r2SCAN+D3(BJ) run on Ga6S6TeSe2 (C2/m) (remark: doubtful: it includes the strain energy of another functional's geometry) finished: formation energy = -0.61 eV/atom
PBEsol run on TaWB (#127) finished: formation energy = -0.48 eV/atom
PBEsol run on In3ScO6 (R-3) finished: formation energy = -2.13 eV/atom
r²SCAN run on ordered Cd0.2Zn0.8Se0.6Te0.4 (#44) (remark: doubtful: it includes the strain energy of another functional's geometry) finished: formation energy = -0.69 eV/atom
r²SCAN run on Sr4LiHgPd8Sb6 (#121) finished: formation energy = -0.83 eV/atom
OFR2 run on Sc2SiGeO7 (#74) (remark: doubtful: it includes the strain energy of another functional's geometry) finished: formation energy = -2.92 eV/atom
MACE-MPA-0+D3(BJ) (machine-learned potential) run on Nb2S9 (#2) finished: formation energy = -0.68 eV/atom
r²SCAN run on Pd4P (I41/a) finished: formation energy = -0.42 eV/atom
AM05 run on Ru9Ir5 (#156) (remark: doubtful: it includes the strain energy of another functional's geometry) finished: formation energy = 0.00 eV/atom
PBEsol run on Hg3SSe2 (#9) finished: formation energy = -0.20 eV/atom
OFR2 run on Ni4CuAuAl10 (#5) (remark: doubtful: it includes the strain energy of another functional's geometry) finished: formation energy = -0.29 eV/atom
PBEsol run on Mg5BeNiO8 (#71) finished: formation energy = -2.30 eV/atom